BaNiGe (barium nickel germanide) (Pnma) / r2SCAN / Bader partial charge averaged over Ba sites: 1.23 e / Bader partial charge averaged over Ni sites: -0.44 e / Bader partial charge averaged over Ge sites: -0.79 e
Ca<sub>2</sub>Mn<sub>2</sub>N<sub>3</sub> (calcium manganese nitride) (C2/m) / r2SCAN / Mn quadrupolar coupling constant C<sub>Q</sub> (absolute value): 39.6 MHz / maximum manganese nuclear quadrupole resonance (NQR) frequency: 11.9 MHz